Computed values

When ordered Ba<sub>0.875</sub>Sr<sub>0.125</sub>O [P-6m2] is calculated with DFT-r2SCAN, the average lattice thermal conductivity at 300 K is 2.769 W m⁻¹ K⁻¹, the κ<sub>lat</sub> ⊥ c at 300 K is 2.500 W m⁻¹ K⁻¹, the c-axis component of the lattice thermal conductivity tensor at 300 K is 3.306 W m⁻¹ K⁻¹ and the lattice thermal conductivity (κ<sub>xx</sub> + κ<sub>yy</sub> + κ<sub>zz</sub>)/3 at 300 K with one isotope per element is 2.773 W m⁻¹ K⁻¹.